{"formula": "Sc3Au2In", "sg": "P4/mmm", "xc": "r²SCAN", "D_calc [g/cm3]": 8.702, "average nearest-neighbor distance [Å]": 2.943, "lattice parameter a [Å]": 3.418, "cell length c [Å]": 10.51, "mean distance between the gold site and the 8 closest atoms [Å]": 2.933}
{"formula": "MgCoPb", "sg": "P4/nmm", "xc": "PBEsol", "D_calc [g/cm3]": 8.663, "average nearest-neighbor distance [Å]": 2.673, "lattice parameter a [Å]": 4.198, "cell length c [Å]": 6.319, "mean distance between the lead site and the 4 closest atoms [Å]": 2.669}
{"formula": "HfCrAu6", "sg": "P4/mmm", "xc": "PBEsol", "remark": "not the ground state", "D_calc [g/cm3]": 16.99, "average nearest-neighbor distance [Å]": 2.891, "lattice parameter a [Å]": 4.126, "cell length c [Å]": 8.107, "mean distance between the gold site and the 12 closest atoms [Å]": 2.901}
{"formula": "LaPt4Si", "sg": "Cmmm", "xc": "PBEsol", "D_calc [g/cm3]": 14.85, "average nearest-neighbor distance [Å]": 2.640, "lattice parameter a [Å]": 5.642, "cell parameter along the b axis [Å]": 8.719, "cell length c [Å]": 4.308, "average first-shell bond length around the Pt site [Å]": 2.802}
{"formula": "AcMnTeO6", "sg": "P-31m", "xc": "r²SCAN", "remark": "not the ground state", "D_calc [g/cm3]": 6.460, "average nearest-neighbor distance [Å]": 2.033, "lattice parameter a [Å]": 5.303, "cell length c [Å]": 10.67}
{"formula": "Rh3Sn4", "sg": "R-3m", "xc": "r²SCAN", "D_calc [g/cm3]": 9.822, "average nearest-neighbor distance [Å]": 2.739, "lattice parameter a [Å]": 4.553, "cell length c [Å]": 22.14, "average first-shell bond length around the Sn site [Å]": 2.920}
{"formula": "Co2Ag2CuIr", "sg": "C2/m", "xc": "PBEsol", "D_calc [g/cm3]": 12.05, "average nearest-neighbor distance [Å]": 2.518, "lattice parameter a [Å]": 9.410, "cell parameter along the b axis [Å]": 5.318, "cell length c [Å]": 7.982, "lattice parameter β (conventional cell) [°]": 125.6}
{"formula": "Mg3Sn2S2Te3", "sg": "R3m", "xc": "HSE06", "D_calc [g/cm3]": 4.992, "average nearest-neighbor distance [Å]": 2.853, "lattice parameter a [Å]": 4.117, "cell length c [Å]": 51.48, "mean distance between the magnesium site and the 6 closest atoms [Å]": 2.845}
{"formula": "Mg3Sc2Co2", "sg": "C2/m", "xc": "PBEsol", "D_calc [g/cm3]": 3.683, "average nearest-neighbor distance [Å]": 2.506, "lattice parameter a [Å]": 9.602, "cell parameter along the b axis [Å]": 3.953, "cell length c [Å]": 6.728, "lattice parameter β (conventional cell) [°]": 97.61}
{"formula": "WAg2Co", "sg": "Cmcm", "xc": "PBEsol", "D_calc [g/cm3]": 12.84, "average nearest-neighbor distance [Å]": 2.509, "lattice parameter a [Å]": 5.124, "cell parameter along the b axis [Å]": 10.73, "cell length c [Å]": 4.312, "mean distance between the silver site and the 12 closest atoms [Å]": 2.805}
{"formula": "IrZrTe4", "sg": "P2/m", "xc": "r2SCAN+rVV10", "D_calc [g/cm3]": 7.795, "average nearest-neighbor distance [Å]": 2.736, "lattice parameter a [Å]": 6.279, "cell parameter along the b axis [Å]": 3.896, "cell length c [Å]": 6.920, "lattice parameter β (conventional cell) [°]": 92.50}
{"formula": "Ti3PtAu2", "sg": "P4/mmm", "xc": "r²SCAN", "D_calc [g/cm3]": 12.07, "average nearest-neighbor distance [Å]": 2.779, "lattice parameter a [Å]": 3.291, "cell length c [Å]": 9.309, "average first-shell bond length around the Ti site [Å]": 2.936}
{"formula": "rock-salt zirconium nitride", "sg": "Fm-3m", "xc": "r²SCAN", "D_calc [g/cm3]": 7.238, "average nearest-neighbor distance [Å]": 2.294, "lattice parameter a [Å]": 4.588, "mean distance between the zirconium site and the 6 closest atoms [Å]": 2.294, "measured": "density 7.32 g/cm³ (theoretical density), a = 4.577 Å (fcc)"}
{"formula": "PtCu3", "sg": "Pm-3m", "case": "-2% biaxial strain in the (110) plane", "xc": "r²SCAN", "D_calc [g/cm3]": 13.05, "average nearest-neighbor distance [Å]": 2.553, "d_min(Pt–first shell) [Å]": 2.553, "longest center-to-vertex distance in the Pt coordination polyhedron [Å]": 2.662, "relative change in the (110) interplanar spacing [%]": 2.179}
{"formula": "FePd3Ni12", "sg": "P4/mmm", "xc": "PBEsol", "D_calc [g/cm3]": 9.921, "average nearest-neighbor distance [Å]": 2.492, "lattice parameter a [Å]": 3.563, "cell length c [Å]": 14.23, "mean distance between the palladium site and the 12 closest atoms [Å]": 2.534}
{"formula": "In8Pb2AsP3", "sg": "Pm", "xc": "r²SCAN", "D_calc [g/cm3]": 7.082, "average nearest-neighbor distance [Å]": 2.802, "lattice parameter a [Å]": 6.866, "cell parameter along the b axis [Å]": 3.968, "cell length c [Å]": 13.11, "lattice parameter β (conventional cell) [°]": 99.89}